Calculated properties

Calculations on silicon on the hafnium site next to tungsten on the hafnium site in baddeleyite-type HfO2 (charge 0, spin 1, about C1 symmetry, nucleus: Si with 4 O at 1.65 to 1.72 Å, part of the defect, 3.65 Å from the atom with the most spin) with r2SCAN on HSE06 geometries yield a N↑ − N↓ in the atom's Voronoi cell of 0.008 electrons.
Calculations on Fe on Si's site in 3C-SiC (space group F-43m) (3C polytype, charge 0, spin 2, about C3v symmetry, nucleus: Si with 4 C at 1.86 to 1.89 Å, 3.09 Å from the atom with the most spin, mean of 6 alike) with DD-PBE0 on HSE06 geometries (remark: may be spin-contaminated) yield a N↑ − N↓ in the atom's Voronoi cell of 0.024 electrons.
With DD-PBE0 on HSE06 geometries, we obtain for Ga on Si's site next to Pt on Si's site in diamond cubic Si (space group Fd-3m) (charge 0, spin 1/2, about Cs symmetry, nucleus: Si with 4 Si at 2.35 to 2.36 Å, 5.88 Å from the atom with the most spin, mean of 2 alike) a N↑ − N↓ in the atom's Voronoi cell of 0.029 electrons.
With HSE06, we obtain for In on Ge's site next to N on Ge's site in diamond-cubic Ge (space group Fd-3m) (at the measured lattice, charge -1, spin 1/2, about C3v symmetry, nucleus: Ge with 4 Ge at 2.45 to 2.47 Å, 6.36 Å from the atom with the most spin, mean of 6 alike) (remark: the cell is far too small for this state; sensitive to the k-mesh) a N↑ − N↓ in the atom's Voronoi cell of 0.013 electrons, an integrated s spin density inside the atomic PAW sphere of 0.005 electrons and a local p-channel spin population (PAW-sphere projection) of 0.003 electrons.
Calculations on C on O's site next to F on O's site in HfZrO4 (space group Pc) (polar orthorhombic phase, Hf and Zr in alternate (001) planes, charge -2, spin 1/2, on the O site with 1 Hf and 2 Zr at a mean 2.11 Å and the O site with 2 Hf and 2 Zr at a mean 2.19 Å, about C1 symmetry, nucleus: Hf with 7 O at 2.03 to 2.26 Å, 3.38 Å from the atom with the most spin) with DD-PBE0 on HSE06 geometries yield a N↑ − N↓ in the atom's Voronoi cell of 0.020 electrons.